Q: What does ωB97X-D3(BJ) give for gaseous NbF5(NHMe2)⁻ (doublet, anion of: (dimethylamine)pentafluoroniobium)?
A: The Hirshfeld atomic charge of Nb is 0.72 e, the minimum Hirshfeld charge on a single F atom is -0.39 e, the most positive stockholder (Hirshfeld) charge of any F atom is -0.32 e, the net Hirshfeld charge on the coordinated Me₂NH is 0.08 e, the Hirshfeld spin population ρ<sub>spin</sub>(Nb) is 0.81 and the least positive Hirshfeld spin population of any fluorine atom is 0.00.

Task: estimate the ωB97X-D3(BJ) result for gaseous NbHEt4⁻ (doublet, anion of: tetraethylhydridoniobium).
Answer: Hirshfeld atomic charge of Nb 0.58 e, Hirshfeld charge of the monatomic H ligand on the Nb center -0.16 e, least positive Hirshfeld charge on one ethyl ligand -0.38 e, most positive Hirshfeld charge on one ethyl ligand -0.29 e, Hirshfeld spin population ρ<sub>spin</sub>(Nb) 0.82 and Hirshfeld atomic spin population of the lone hydrogen atom on the central niobium -0.01